Simulation summary

Within DFT (r2SCAN), sulfur replacing oxygen (6-fold site) in K3NO3 in I4cm (1/12 substitution) is found to have a unit cell dimension a of 7.310 angstrom, a c-axis lattice parameter of 10.84 angstrom, an average of the 6 shortest interatomic distances from the doping site of 2.981 angstrom and an atomic volume change ΔΩ/Ω0 of 8.942 %.

Within hybrid DFT (HSE06), nickel replacing aluminum in AgAlS4Si in I-4 (1/5 substitution) is found to have a calculated largest energy gap near the Fermi level of 2.497 eV, a calculated occupied-unoccupied gap of 1.277 eV, a total magnetic moment per cell of 3 Bohr magnetons and a maximum local spin moment of 1.600 Bohr magnetons.

Within DFT (r2SCAN), a P2Zn(100) slab in Pna2_1 (d_slab = 9.2 Å) is found to have an E_surf of 0.61 J m-2.

Within DFT (r2SCAN), Bi substituting for Sb (site 5 of 7) in In4Al3Sb7 in Cm (1 in 21) is found to have a substitution energy of 0.43 eV.

Ga11In3P15Zn in P1 was studied in hybrid DFT (HSE06), where its calculated largest energy gap near the Fermi level equals 2.194 eV and its calculated occupied-unoccupied gap equals 0.000 eV.

Within PET-MAD-S 1.6 (machine-learned potential), an In3ScZr3(0001) slab in P6_3/m (d_slab = 9.8 Å) is found to have an E_surf of 1.21 J m-2.

Within DFT (r2SCAN), an Al3LaSc2(110) slab in P4/mmm (d_slab = 4.9 Å) is found to have a mean nearest-neighbor separation of 2.966 angstrom, a geometric slab thickness excluding atomic radii of 3.277 angstrom and a closest atom–atom distance of 2.880 angstrom.

Within AM05, Co3Mn4Ni in Im-3m is found to have an average DOS within approximately ±0.4 eV of the Fermi level of 0.947 states/eV per atom, a spin polarization P close to the Fermi level of 50.94 % and a maximum local spin moment of 2.915 Bohr magnetons.

IrMo4RuTa2 in Pmmm was studied in vdW-DF3-opt1, where its average DOS within approximately ±0.4 eV of the Fermi level equals 1.021 states/eV per atom.

a CaCoGe2Pd(100) slab in I-4m2 (d_slab = 6.1 Å) was studied in TASK (remark: doubtful), where its maximum local spin moment equals 1.346 Bohr magnetons.

Within r²SCAN+rVV10, a CoCu3In6(11-20) slab in P3m1 (d_slab = 4.5 Å) (remark: doubtful: it includes the strain energy of another functional's geometry) is found to have an E_surf of 0.99 J m-2.

Lead replacing indium in InMn2O6Ta in R3 (1/4 substitution) was studied in hybrid DFT (HSE06) (remark: doubtful: the run may have ended in a false, metastable or unconverged electronic or spin state), where its calculated largest energy gap near the Fermi level equals 3.167 eV, its calculated occupied-unoccupied gap equals 3.167 eV, its total magnetic moment per cell equals 3 Bohr magnetons and its maximum local spin moment equals 4.561 Bohr magnetons.